crystal & system & theory & remark & result \\
\hline
reaction Rh(MeCp)(chd)* + O* → Rh(cyclo[CH2CHCHCHCHCH])(MeCp)* + OH* on Rh(100) & chd: 1,3-cyclohexadiene & harmonic transition-state theory on rev-vdW-DF2 & this method missed its lab check on barriers; an adsorbed state has a lower form, perhaps behind a barrier; a lower minimum lies just before the saddle & log10 of the site-normalized forward rate constant in s⁻¹ at unit coverages, 200 °C 13.0; log10 of the site-normalized forward rate constant in s⁻¹ at unit coverages, 300 °C 13.1; log10 of the site-normalized forward rate constant in s⁻¹ at unit coverages, 400 °C 13.1 \\
reaction Ru(Me-amd)2(CO)2* → Ru(Me-amd)(CO)2* + Me-amd* on Ru(0001) precovered with 5.0 O per nm² & 1.59 nm² cell, Me-amd: N,N'-dimethylacetamidinate & harmonic transition-state theory on RPBE//rev-vdW-DF2 & may be too fast, as any rise to the separated fragments isn't counted; the reactant is unbound in this method, so this means little & 200 °C forward rate constant, log10(k/s⁻¹) 9.2; 300 °C forward rate constant, log10(k/s⁻¹) 10.0; 400 °C forward rate constant, log10(k/s⁻¹) 10.5 \\
reaction Ir(CH2CHCHCH2)(Cp)* → Ir(cyclo[CCHCHCHCH])(CH2CHCHCH2)* + H* on Ir(100) & - & harmonic transition-state theory on r²SCAN+rVV10//rev-vdW-DF2 & the same calculation in rev-vdW-DF2 missed its lab check on barriers & 200 °C forward rate constant, log10(k/s⁻¹) 6.4; 300 °C forward rate constant, log10(k/s⁻¹) 7.6; 400 °C forward rate constant, log10(k/s⁻¹) 8.4; log₁₀ of the surface reaction probability per collision from the gas phase at 300 °C 0.0 \\
the reaction CH3NHCCH* → CH3NCCH* + H* on Al/Cu-terminated θ-CuAl2(101) & - & harmonic transition-state theory on rev-vdW-DF2 & this method missed its lab check on barriers; the surface itself rearranges & 200 °C forward rate constant, log10(k/s⁻¹) 0.6; 300 °C forward rate constant, log10(k/s⁻¹) 2.7; 400 °C forward rate constant, log10(k/s⁻¹) 4.2; log10(k_rev/s⁻¹) at 300 °C, per site at unit coverages 3.5; log₁₀ of the surface reaction probability per collision from the gas phase at 300 °C 0.0 \\
reaction Mo((CH3)3CN)2(N(CH3)2)2* → Mo((CH3)3CN)2(N(CH3)2)* + N(CH3)2* on Mo(321) precovered with 1.8 (CH3)3CN per nm² & A = 1.67 nm² & harmonic transition-state theory on rev-vdW-DF2 & this method missed its lab check on clean surfaces' barriers; it may split as it lands; may be too fast, as any rise to the separated fragments isn't counted & 200 °C forward rate constant, log10(k/s⁻¹) 8.7; 300 °C forward rate constant, log10(k/s⁻¹) 9.2; 400 °C forward rate constant, log10(k/s⁻¹) 9.6 \\
surface reaction Hf(NH2)Cl(ads) + H(ads) → Hf(NH2)(ads) + HCl(ads) on Hf/N-terminated HfN(100) & - & harmonic transition-state theory on RPBE//rev-vdW-DF2 & the saddle is only one stage's, and another may be higher; freeing the products takes more than this barrier; DFT didn't follow the whole path; a reactant or product has no intact minimum & log10 of the site-normalized forward rate constant in s⁻¹ at unit coverages, 200 °C -23.9; log10 of the site-normalized forward rate constant in s⁻¹ at unit coverages, 300 °C -17.3; log10 of the site-normalized forward rate constant in s⁻¹ at unit coverages, 400 °C -12.6 \\
surface reaction Ru(C2H5)Cl(CO)3(ads) + H(ads) → RuCl(CO)3(ads) + C2H6(ads) on Al/Ru-terminated RuAl(110) & - & harmonic transition-state theory on optB88-vdW//rev-vdW-DF2 & the same calculation in rev-vdW-DF2 missed its lab check on barriers; a ligand is bound by another atom than usual & log10 of the site-normalized forward rate constant in s⁻¹ at unit coverages, 200 °C -5.9; log10 of the site-normalized forward rate constant in s⁻¹ at unit coverages, 300 °C -2.2; log10 of the site-normalized forward rate constant in s⁻¹ at unit coverages, 400 °C 0.4 \\
decomposition of surface-bound Si3H8 to surface-bound SiH3SiHSiH3 and H on Si-terminated CoSi2(111) bearing an EtCp precoverage of 3.4 per nm² & A = 1.49 nm² & harmonic transition-state theory on r²SCAN+rVV10//rev-vdW-DF2 & the same calculation in rev-vdW-DF2 missed its lab check on clean surfaces' barriers; the layer has a lower arrangement that the search missed & 200 °C forward rate constant, log10(k/s⁻¹) -10.7; 300 °C forward rate constant, log10(k/s⁻¹) -7.0; 400 °C forward rate constant, log10(k/s⁻¹) -4.4; log₁₀ of the reaction probability per gas-surface collision at 300 °C, without blocking by the layer -20.0 \\
reaction Ti(N(CH3)2)Cl2* → Ti(N(CH3)2)Cl* + Cl* on Si/Ti-terminated C54-TiSi2(131) (axes a < b < c) & - & harmonic transition-state theory on r²SCAN+rVV10//rev-vdW-DF2 & the same calculation in rev-vdW-DF2 missed its lab check on barriers & 200 °C forward rate constant, log10(k/s⁻¹) 3.0; 300 °C forward rate constant, log10(k/s⁻¹) 4.7; 400 °C forward rate constant, log10(k/s⁻¹) 6.0; log10(k_rev/s⁻¹) at 300 °C, per site at unit coverages 4.8 \\
reaction Al(CH3CH(CH2)CH3)2(CH3)* → Al(CH3CH(CH2)CH3)(CH3)* + CH3CH(CH2)CH3* on Al-terminated D023-ZrAl3(110) & - & harmonic transition-state theory on r²SCAN+rVV10//rev-vdW-DF2 & the same calculation in rev-vdW-DF2 missed its lab check on barriers; no saddle, as the path falls straight to the products & 200 °C forward rate constant, log10(k/s⁻¹) 10.8; 300 °C forward rate constant, log10(k/s⁻¹) 11.2; 400 °C forward rate constant, log10(k/s⁻¹) 11.5; log10(k_rev/s⁻¹) at 300 °C, per site at unit coverages 9.8; log₁₀ of the surface reaction probability per collision from the gas phase at 300 °C 0.0 \\
Si3H8* → SiH3SiH2SiH2* + H* on the Si-terminated NiSi2(111) surface with 5.2 CH2CHCH2/nm² preadsorbed & A = 1.15 nm² & harmonic transition-state theory on RPBE//rev-vdW-DF2 & the surface itself rearranges; the layer has a lower arrangement that the search missed; the search may have missed a lower arrangement of the layer; the barrier may be too low, as DFT didn't follow the whole path; the reactant is unbound in this method, so this means little & 200 °C forward rate constant, log10(k/s⁻¹) -20.4; 300 °C forward rate constant, log10(k/s⁻¹) -14.8; 400 °C forward rate constant, log10(k/s⁻¹) -10.8 \\
reaction Mo(CH3NCH2)(N(CH3)2)* → Mo(N(CH3)2)* + CH3NCH2* on Si-terminated Mo3Si(110) precovered with 14.8 Si per nm² & A = 1.35 nm² & harmonic transition-state theory on optB88-vdW//rev-vdW-DF2 & the same calculation in rev-vdW-DF2 missed its lab check on clean surfaces' barriers; the surface itself rearranges; the layer has a lower arrangement that the search missed; the saddle has no imaginary mode on a rigid slab & 200 °C forward rate constant, log10(k/s⁻¹) 6.7; 300 °C forward rate constant, log10(k/s⁻¹) 7.8; 400 °C forward rate constant, log10(k/s⁻¹) 8.6; log10(k_rev/s⁻¹) at 300 °C, per site at unit coverages -1.7 \\
reaction Al(C2H5)3* → Al(C2H5)2* + C2H5* on Al-terminated γ-TiAl(110) precovered with 6.6 I per nm² & A = 1.37 nm² & harmonic transition-state theory on r²SCAN+rVV10//rev-vdW-DF2 & the same calculation in rev-vdW-DF2 missed its lab check on clean surfaces' barriers; the surface itself rearranges; may include a further rebuilding of the surface; only an estimate, as no saddle converged; the slab's lower magnetic state isn't used; may be too fast, as any rise to the separated fragments isn't counted & 200 °C forward rate constant, log10(k/s⁻¹) -5.7; 300 °C forward rate constant, log10(k/s⁻¹) -2.9; 400 °C forward rate constant, log10(k/s⁻¹) -0.9; log₁₀ of the reaction probability per gas-surface collision at 300 °C, without blocking by the layer -14.2 \\
TiF4* → TiF3* + F* on the Al-terminated Al3Ti(110) surface with 5.7 C2H5/nm² preadsorbed & A = 1.4 nm² & harmonic transition-state theory on rev-vdW-DF2 & this method missed its lab check on clean surfaces' barriers; the surface itself rearranges; the layer rearranges into a higher form than its reference, and a lower one may exist; an adsorbed state may be short-lived; the barrier may be too high, as the path starts above the reactants' lowest state; the saddle has no imaginary mode on a rigid slab; may be too fast, as any rise to the separated fragments isn't counted & 200 °C forward rate constant, log10(k/s⁻¹) 5.4; 300 °C forward rate constant, log10(k/s⁻¹) 6.7; 400 °C forward rate constant, log10(k/s⁻¹) 7.5 \\
SiH3Cl* → SiH2Cl* + H* on Br-precovered, Si-terminated NbSi2(10-12) (6.5 Br/nm²) & A = 1.53 nm² & harmonic transition-state theory on RPBE//rev-vdW-DF2 & the surface itself rearranges; the layer rearranges into a higher form than its reference, and a lower one may exist; getting through the layer probably has a higher barrier; the reactant is unbound in this method, so this means little & 200 °C forward rate constant, log10(k/s⁻¹) -2.8; 300 °C forward rate constant, log10(k/s⁻¹) -0.4; 400 °C forward rate constant, log10(k/s⁻¹) 1.3 \\
reaction HCl* → Cl* + H* on Ni-terminated δ-Ni2Si(100) (axes b < a < c) precovered with 2.9 PF3 per nm² & A = 1.05 nm² & harmonic transition-state theory on RPBE//rev-vdW-DF2 & - & 200 °C forward rate constant, log10(k/s⁻¹) 12.7; 300 °C forward rate constant, log10(k/s⁻¹) 12.8; 400 °C forward rate constant, log10(k/s⁻¹) 12.8; log10(k_rev/s⁻¹) at 300 °C, per site at unit coverages 4.3 \\
decomposition of AlI3* to AlI2* + I* over Al/Sc-terminated Al3Sc(111) in the presence of coadsorbed N(CH3)2 (4.3 nm⁻²) & A = 1.16 nm² & harmonic transition-state theory on r²SCAN+rVV10//rev-vdW-DF2 & the same calculation in rev-vdW-DF2 missed its lab check on clean surfaces' barriers; an adsorbed state may be short-lived; the layer rearranges into a higher form than its reference, and a lower one may exist; may be too fast, as any rise to the separated fragments isn't counted & 200 °C forward rate constant, log10(k/s⁻¹) 3.9; 300 °C forward rate constant, log10(k/s⁻¹) 5.5; 400 °C forward rate constant, log10(k/s⁻¹) 6.6 \\
step Si3H8* + Br* → SiH3SiH2SiH2* + HBr* on tetragonal MoSi2(110) terminated by Mo/Si & - & harmonic transition-state theory on rev-vdW-DF2 & this method missed its lab check on barriers; an adsorbate has partly split & log10 of the site-normalized forward rate constant in s⁻¹ at unit coverages, 200 °C 1.4; log10 of the site-normalized forward rate constant in s⁻¹ at unit coverages, 300 °C 3.5; log10 of the site-normalized forward rate constant in s⁻¹ at unit coverages, 400 °C 4.9 \\
reaction AlH2(EtCp)* → AlH2* + (EtCp)* on Al-terminated NiAl(100) & - & harmonic transition-state theory on r²SCAN+rVV10//rev-vdW-DF2 & the same calculation in rev-vdW-DF2 missed its lab check on barriers; an adsorbate's ring lies on the surface, and has nearly left its metal; the barrier may be far too high, as the top wasn't joined to the reactant; no saddle, as the path falls straight to the products & 200 °C forward rate constant, log10(k/s⁻¹) 10.4; 300 °C forward rate constant, log10(k/s⁻¹) 11.1; 400 °C forward rate constant, log10(k/s⁻¹) 11.5 \\
CH2CHCHCH2_ads → CH2CHCHCH_ads + H_ads on aluminum-terminated Ni2Al3(10-11) & - & harmonic transition-state theory on r²SCAN+rVV10//rev-vdW-DF2 & the same calculation in rev-vdW-DF2 missed its lab check on barriers & 200 °C forward rate constant, log10(k/s⁻¹) -6.2; 300 °C forward rate constant, log10(k/s⁻¹) -2.8; 400 °C forward rate constant, log10(k/s⁻¹) -0.4; log10(k_rev/s⁻¹) at 300 °C, per site at unit coverages 0.2; log₁₀ of the surface reaction probability per collision from the gas phase at 300 °C 0.0 \\
HfBr(ads) + H(ads) → Hf(ads) + HBr(ads) on Si-terminated HfSi(210) (axes b < c < a) & - & harmonic transition-state theory on optB88-vdW//rev-vdW-DF2 & the same calculation in rev-vdW-DF2 missed its lab check on barriers; no saddle, and the path may rise further & log10 of the site-normalized forward rate constant in s⁻¹ at unit coverages, 200 °C -14.0; log10 of the site-normalized forward rate constant in s⁻¹ at unit coverages, 300 °C -9.0; log10 of the site-normalized forward rate constant in s⁻¹ at unit coverages, 400 °C -5.5; log10(k_rev/s⁻¹) at 300 °C, per site at unit coverages 11.9 \\
reaction Mo(NH3)Cp2* → Mo(NH3)(Cp)* + (Cp)* on Mo/N-terminated β-Mo2N(001) & - & harmonic transition-state theory on optB88-vdW//rev-vdW-DF2 & the same calculation in rev-vdW-DF2 missed its lab check on barriers; an adsorbate's ring lies on the surface, and has nearly left its metal; the barrier may be far too high, as the path may not begin at the reactant's lowest pose; no saddle was found on the path & 200 °C forward rate constant, log10(k/s⁻¹) 9.8; 300 °C forward rate constant, log10(k/s⁻¹) 10.7; 400 °C forward rate constant, log10(k/s⁻¹) 11.3 \\
bond-breaking step CH3C(CH3)NCCH2* → CH3CCH3* + CH2CN* on η2-CuAl(001) (b < c < a) terminated in Al/Cu & - & harmonic transition-state theory on optB88-vdW//rev-vdW-DF2 & the same calculation in rev-vdW-DF2 missed its lab check on barriers & 200 °C forward rate constant, log10(k/s⁻¹) 2.5; 300 °C forward rate constant, log10(k/s⁻¹) 4.3; 400 °C forward rate constant, log10(k/s⁻¹) 5.6; log10(k_rev/s⁻¹) at 300 °C, per site at unit coverages 0.8 \\
dissociation of Al(C2H5)3* into Al(C2H5)2* and C2H5* on the Al/Co-terminated CoAl(110) surface precovered with 17.6 Co atoms per nm² & A = 0.91 nm² & harmonic transition-state theory on rev-vdW-DF2 & this method missed its lab check on clean surfaces' barriers; an adsorbed state may be short-lived; it may split as it lands; the barrier may be far too high, as the path may not begin at the reactant's lowest pose; the barrier may be far too high, as the top wasn't joined to the reactant; the barrier may be too low, as DFT didn't follow the whole path; no saddle, as the path falls straight to the products; may be too fast, as any rise to the separated fragments isn't counted & 200 °C forward rate constant, log10(k/s⁻¹) 3.5; 300 °C forward rate constant, log10(k/s⁻¹) 4.8; 400 °C forward rate constant, log10(k/s⁻¹) 5.8 \\